We ran HSE06 on the F$_\text{O}$-Ge$_\text{La}$ complex in hexagonal La$_{2}$O$_{3}$ (charge -1, spin 1/2, on the O site with 4 La at a mean 2.39 Å, about C1 symmetry, nucleus: O with 3 La at 2.25 to 2.34 Å, 2.65 Å from the atom with the most spin) (remark: this charge is never the stable one) and found that its ¹⁷O isotropic hyperfine coupling constant is -9.65 MHz, its ¹⁷O anisotropic hfi parameter (A∥ − a)/2 is -6.11 MHz, its electric quadrupole interaction constant eQV_zz/h of O-17 is -1.29 MHz, its η$_{EFG}$ is 0.83, its Voronoi spin population of the atom is 0.052 electrons and its net s-electron spin within the atom's projector augmented-wave sphere is 0.001 electrons.
We ran PBEsol on Zr in P6$_{3}$/mmc, No. 194 (under uniaxial tension along [2$\bar{1}$$\bar{1}$0], all other stress components relaxed) and found that its Cauchy stress at 1% tensile strain is 0.97 GPa, its Cauchy stress at 2.5% tensile strain is 2.14 GPa, its Cauchy stress at 3.1% tensile strain is 2.45 GPa, its Cauchy stress at 3.8% tensile strain is 2.62 GPa, its Cauchy stress at 4.4% tensile strain is 2.60 GPa and its Cauchy stress at 5% tensile strain is 2.39 GPa.
We ran r²SCAN+rVV10 on layered hexagonal (held flat) AlN with Ca on 16.7% of the cation sites and Sn on 16.7% of the cation sites (stress-free, one quasi-random Al32Ca8Sn8N48 cell) and found that its effective coordination number (ECN) of N is 4.0 and its mean bond length at N sites is 2.011 Å.
When a single H adatom on bare NiAl(110) is calculated with r²SCAN+rVV10, the nearest-neighbor Ni distance at the saddle point of the minimum-barrier hop is 1.54 Å, the z$_{TS}$ − z$_{top}$(clean) for the lowest-barrier hop is 1.10 Å, the Bader charge at the saddle point for the most favorable hop is -0.47 e and the magnitude of the adatom's Hirshfeld magnetic moment (spin only) at the easiest hop's transition state is 0.00 Bohr magnetons.
We ran rev-vdW-DF2 on the TS geometry for migration of atomic oxygen into the NiSi(010) surface terminated by both Ni and Si (axes b < a < c, the most weakly bound atom of an adsorbed layer of 5.2 O atoms/nm² (3 per cell), with the others left on the surface, between its most stable site on the surface and that up to 2.15 Å deep) and found that its O height above the topmost atoms of the clean surface is -0.49 Å, its nearest-neighbor O–Si distance is 1.71 Å, its nearest-neighbor O–Ni distance is 2.10 Å, its distance from O to its nearest O neighbor in the adlayer is 2.62 Å and its AIM atomic charge q_O is -1.32 e.
We ran r²SCAN+rVV10 on the band of the Si-O stretch of OH bonded to Si (mixed with the motion of the slab's own bonds; 2 modes per cell) at the reacting site before the step O-H* + HfCl4 → O-HfCl3* + HCl on α-cristobalite SiO2(101) with 2.4 OSiMe3 and 2.4 OH per nm² (1.6 nm² cell) (remark: not checked against measurements; one of several forms of this termination) and found that its out-of-plane IR intensity per cell is 33 km/mol.
We ran r²SCAN ΔSCF on the Mg$_\text{In}$-Sn$_\text{In}$ complex in zinc-blende InP (charge 0, atom: Mg with 4 P at 2.50 to 2.55 Å, part of the defect) (remark: such values missed their lab check, which had only other elements; one k-point can split like atoms by about 0.3 eV; the frozen core may make Mg's shifts 10 to 20% too large) and found that its Mg 2p core-level shift with respect to Mg_In in the -1 charge state is 0.31 eV, its initial-state term of ΔE$_{B}$(Mg 2p) (reference: Mg on the In site, defect charge -1) is 0.31 eV and its Mg 2p XPS shift due to final-state effects (referenced to magnesium substituting for indium in the -1 charge state) is 0.00 eV.
We ran r²SCAN+rVV10 on aluminum and phosphorus co-doped tetragonal-phase HfO$_{2}$ (P42/nmc), at 3.12% and 3.12% of cation sites, respectively (cell and ions relaxed to zero stress, single Hf$_{30}$AlPO$_{64}$ SQS cell) (remark: this method missed its lab check; a more distorted form of the stress-free polar phase is lower; the tetragonal cell is distorted, and is tetragonal only on average) and found that its energy difference from the polar Pca2_1 phase, E − E(Pca2_1) is -21.7 meV per formula unit.
When Y-doped layered hexagonal AlN (8.33% of cation sites, layers held flat) (lattice-matched in plane to wurtzite (0001), biaxially strained by -1%, one SQS supercell (Al$_{44}$Y$_{4}$N$_{48}$)) is calculated with HSE06 on r²SCAN+rVV10 geometries (remark: this method missed its lab check), the theoretical band gap E$_{g}$ (counting any defect levels) is 3.86 eV.
We ran r²SCAN with semicore states on an O atom (bonded to 1 In, 1 Ga and 1 Zn at 1.83 to 2.16 Å) in amorphous In-Ga-Zn oxide (In:Ga:Zn = 1:2:1) (defect-free, quenched sample 5) (remark: such values missed their lab check; a learned potential made the glass) and found that its ¹⁷O quadrupolar coupling constant C_Q is 6.38 MHz.
When a freestanding (010)-oriented Hf$_{0.5}$Zr$_{0.5}$O$_{2}$ thin film 6 cation layers thick, cut from the ferroelectric orthorhombic Pca2_1 phase (polar axis c, Hf and Zr in alternate planes, 2×1 cell, bare, doped with 1 Ge for Hf per 53 Å² cell, dopants in the second cation layer) is calculated with r²SCAN+rVV10 (remark: not checked against measurements), the solution energy E$_{sol}$ of Ge from rutile-type GeO$_{2}$, with release of monoclinic HfO$_{2}$ is -0.122 eV per Ge and the vacuum-level offset of the doped film minus that of the undoped film (dopant-side face relative to the opposite face) is 0.16 eV.
When an individual Sn adatom at the Au(111) B-step with triangular microfacets is calculated with transition-state theory on r²SCAN+rVV10 (remark: this method missed its lab check on barriers; the prefactor is assumed, and may be tenfold off; only a scale, as the barrier is under 3 kT), the frequency per pathway of exchange descent at the step edge at 100 °C is 1.4e+11 s⁻¹, the frequency per pathway of exchange descent at the step edge at 250 °C is 3e+11 s⁻¹ and the frequency per pathway of exchange descent at the step edge at 400 °C is 4.4e+11 s⁻¹.
We ran HSE06 + one-dimensional multiphonon theory on the Sc$_\text{Ce}$ defect in fluorite CeO$_{2}$ (total spin moment of 2 μB in the +1 charge state and 1 μB in the 0 charge state) (remark: the same atoms are lower as another defect; the carrier changes its orbital on the way; from an extrapolated curve; such values missed their lab check badly, and real capture can be far faster) and found that its hole capture cross-section σ$_{p}$ at 300 K via direct multiphonon emission, defect charge q = 0 before capture is 1.3e-14 cm², its hole capture cross-section σ$_{p}$ at 150 K via direct multiphonon emission, defect charge q = 0 before capture is 2e-14 cm², its hole capture cross-section σ$_{p}$ at 450 K via direct multiphonon emission, defect charge q = 0 before capture is 1e-14 cm², its hole capture coefficient C$_{p}$ at 300 K by direct multiphonon capture, initial charge state 0 is 1.4e-07 cm³/s and its E$_{a}$ of the hole-capture cross-section σ$_{p}$(T) around 300 K (initial charge state q = 0) is -0.02 eV.
We ran BEEF-vdW on rescaled rev-vdW-DF2 geometries on upward diffusion of subsurface hydrogen at the Al/Ru-terminated (110) facet of RuAl (1.3 H/nm², most stable site at 2.15–4.3 Å depth → most stable site at depth ≤ 2.15 Å) (remark: not checked against measurements) and found that its zero-point-exclusive overall barrier height is 0.21 eV.
We ran rev-vdW-DF2 on an ordered monolayer of the thiol C12H23F3S (R-SH → RS* + ½ H2, R = 12,12,12-trifluorododecyl) on pristine Rh(111) (packing density 3.22 molecules/nm², 1 per supercell) (remark: this kind of calculation missed its lab check) and found that its ML thickness (top atom of uncoated substrate to top atom of film, leaving out H) is 11.7 Å.
When the post-reaction complex of the abstraction Al(CH$_{3}$)$_{2}$Cl + O → Al(CH$_{2}$)(CH$_{3}$)Cl + OH in the gas phase (2S+1 = 3) is calculated with ωB97M-V//ωB97X-D3(BJ) (remark: not checked against measurements), the H(298 K) − ΣH(free reactants, 298 K) is -223.1 kJ/mol.
When an M-phase (P21/c) HfO$_{2}$ (001) film with 6 layers of metal ions and vacuum on both sides (2×1 surface cell, unpassivated surfaces, 2 Sm_Hf and 1 V_O per 53 Å² supercell, dopants in the first (outermost) cation layer) is calculated with one-shot HSE06 on r²SCAN+rVV10 orbitals and geometries (remark: not checked against measurements; includes a lasting rearrangement of the host), the Sm incorporation energy from bixbyite Sm$_{2}$O$_{3}$ with monoclinic HfO$_{2}$ formed is -0.379 eV per Sm.
When interstitial O in HfO2 in Pca21 (net spin 0 μB at charge 0 and 1 μB at charge -1) is calculated with HSE06 (remark: a lower electronic state was found; one charge is never the lowest (negative U); from an extrapolated curve; such values missed their lab check), the reorganization energy in charge state -1, from the optimized geometry of charge state 0 is 4.02 eV and the Huang–Rhys factor in charge state -1, starting from the geometry of charge state 0 is 100.
We ran r²SCAN+rVV10 on a freestanding (001)-oriented HfO$_{2}$ thin film 6 cation layers thick, cut from the ferroelectric orthorhombic Pca2_1 phase (polarization along c, 1×2 cell, OH⁻-capped positive face and H⁺-capped negative face with 2 of each per cell, 1 La replacing Hf and 1 F replacing O per 52 Å² cell, dopants at the film center) (remark: not checked against measurements) and found that its average bond-vector distortion on doping, cation layer 1 counted from the P⁺ face is 0.01 Å, its average bond-vector distortion on doping, cation layer 2 counted from the P⁺ face is 0.02 Å, its average bond-vector distortion on doping, cation layer 3 counted from the P⁺ face is 0.06 Å, its average bond-vector distortion on doping, cation layer 4 counted from the P⁺ face is 0.26 Å, its average bond-vector distortion on doping, cation layer 5 counted from the P⁺ face is 0.53 Å and its average bond-vector distortion on doping, cation layer 6 counted from the P⁺ face is 0.59 Å.
When Mn_Al substitutional defect at the Σ3 (112)/[1$\bar{1}$0] symmetric tilt GB in L1₂ Al$_{3}$Sc (GB solute coverage = 1.22 atoms nm⁻²) is calculated with r²SCAN, the closest Mn-Al approach is 2.76 Å, the closest Mn-Sc approach is 2.89 Å, the net atomic charge of the Mn solute from Bader analysis is -0.07 e, the extra boundary-normal displacement of the grains compared with the clean boundary (positive = expansion) is -0.03 Å and the local magnetic moment on the Mn solute is 3.82 Bohr magnetons.
We ran r²SCAN with HSE06 band edges on Y on C's site in Si2CN4 in Aea2 (remark: a further charge may be stable; this method missed its lab check) and found that its highest thermodynamically stable charge state is 3 e and its lowest stable charge state is -1 e.
When the As$_\text{O}$ defect in ordered Hf$_{0.5}$Zr$_{0.5}$O$_{2}$ in Cmmm, No. 65 (site 4g, first coordination shell of 1 Hf and 2 Zr, d$_{avg}$ = 2.10 Å) is calculated with DD-RSH-CAM (remark: an unsure finite-size correction; the carriers may be the host's own; a charge may not be stable; this method missed its lab check), the trap level E$_{t}$ − E$_{v}$ (+5/+7) is 1.21 eV and the trap depth E$_{c}$ − E$_{t}$ (+5/+7) is 5.31 eV.
When an ordered monolayer of the phosphonic acid C10H6F17O3P (R-PO(OH)2 → RPO3H* + ½ H2, R = 1H,1H,2H,2H-perfluorodecyl) on bare Ir(111) (2.24 molecules per nm², 1 per cell) is calculated with optB88-vdW on rev-vdW-DF2 geometries (remark: not checked against measurements; noisy by about 0.05 eV), the φ (uncoated substrate) is 5.77 eV.
When an isolated Pt adatom on monolayer WS$_{2}$ under 1.5% biaxial tensile strain is calculated with transition-state theory on PBEsol with r²SCAN+rVV10's prefactor (remark: the same calculation in r2SCAN+rVV10 missed its lab check on barriers), the jump rate per path along the easiest diffusion direction at 25 °C is 0.17 s⁻¹, the jump rate per path along the easiest diffusion direction at 100 °C is 90 s⁻¹, the jump rate per path along the easiest diffusion direction at 250 °C is 110000 s⁻¹ and the jump rate per path along the easiest diffusion direction at 400 °C is 5.9e+06 s⁻¹.
We ran ωB97X-D3(BJ) on the gas-phase adduct of In(CH$_{3}$O)F$_{2}$ with CH$_{3}$OH preceding protonolysis to In(CH$_{3}$O)$_{2}$F and HF (in the singlet electronic state) and found that its r(H–F) for the bond made in the reaction is 2.35 Å and its Mayer bond order of the H–F bond formed in the reaction is 0.03.
When the reaction Al(iPr-amd)(CH3)2* → Al(CH3)2* + iPr-amd* on Co(0001) (iPr-amd: N,N'-diisopropylacetamidinate) is calculated with r²SCAN+rVV10//rev-vdW-DF2 (remark: the same calculation in rev-vdW-DF2 missed its lab check; its magnetic state may differ from rev-vdW-DF2's; the barrier may be far too high, as the path may not begin at the reactant's lowest pose; only an estimate, as no saddle converged), the forward activation barrier from the adsorbed reactant is 1.18 eV and the E$_{TS}$ − E(gas-phase reactant) is -0.13 eV.
We ran r²SCAN+rVV10 on a bilayer of α-In2Se3-type Al2Se3 (fourfold side down) sliding from AbBcA BcCaB to AbBcA CaAbC stacking (sites labeled bottom to top, uppercase for anions and lowercase for cations) (remark: not checked against measurements; rough, as the gap is nearly or fully closed) and found that its shift in the vacuum electrostatic potential step, Δ(V$_{above}$ − V$_{below}$) is -6.2 mV, its reversible 2D polarisation P$_{⊥}$ (half the absolute change in perpendicular dipole moment per unit area) is 0.028 pC/m, its interlayer binding energy (in AbBcA BcCaB stacking) is 15.35 meV/Å² and its peak interlayer shear stress (out of AbBcA BcCaB stacking) is 282 MPa.
When the Cu$_\text{i}$ defect in ordered In$_{0.25}$Al$_{0.75}$As in P$\bar{4}$3m, No. 215 (atomically ordered alloy) is calculated with r²SCAN with HSE06 band edges (remark: a lower state may be missing; a charge may not be stable), the no-phonon line energy for hole trapping by the defect in charge state 0 is 1.96 eV, the reorganization energy for hole capture by the q = 0 defect is 0.46 eV and the emission FWHM at 300 K for hole capture in charge state 0 is 0.37 eV.
We ran r²SCAN+rVV10 on polar Pca2₁ Hf$_{0.5}$Zr$_{0.5}$O$_{2}$ containing Sr on 3.12% of cation sites together with compensating O-site vacancies on 1.56% of O sites (in-plane cell vectors of the polar phase's (111) plane scaled by 0% biaxial strain, own orientation of lowest energy, one special quasi-random Zr$_{16}$Hf$_{15}$SrO$_{63}$ cell) and found that its effective coordination number (ECN) of O is 3.4 and its mean bond length at O sites is 2.137 Å.
When a lone silver (Ag) atom on free-standing pristine monolayer 1H-WSe$_{2}$, lattice stretched 4% in both in-plane directions (at its adsorption site) is calculated with r²SCAN+rVV10 (remark: this method missed its lab check), the out-of-plane distance from the center plane of the sheet is 3.69 Å.
When the reaction Cl* + H* → HCl(g) (recombinative desorption) at the two atoms of the upper terrace's last dimer (Ge-Cl and Ge-H) on stepped Si(001)-(2×1) (rebonded SB steps, otherwise clean) (surface cell area 4.73 nm²) is calculated with transition-state theory on rev-vdW-DF2//r²SCAN+rVV10 (remark: r2SCAN+rVV10 missed its lab check on barriers; a structure isn't fully relaxed; the products lie above the transition state; the saddle may be that of another motion; the steps were kept buckled, though a level form with spins is lower in some methods), the decadic logarithm of the kinetic constant for passing over the barrier, k in s⁻¹, at 400 °C is 3.0, the decadic logarithm of the kinetic constant for passing over the barrier, k in s⁻¹, at 600 °C is 5.7, the decadic logarithm of the kinetic constant for passing over the barrier, k in s⁻¹, at 800 °C is 7.4 and the decadic logarithm of the kinetic constant for passing over the barrier, k in s⁻¹, at 1000 °C is 8.5.
We ran r²SCAN on the La$_\text{Ni}$ defect in Ni$_{2}$Al$_{3}$ in P$\bar{3}$m1, No. 164 and found that its atomic magnetic moment of lanthanum is 0 Bohr magnetons, its relaxation volume is 15.3 Å3, its d$_{min}$(La-Ni) is 2.74 Å and its d$_{min}$(La-Al) is 3.05 Å.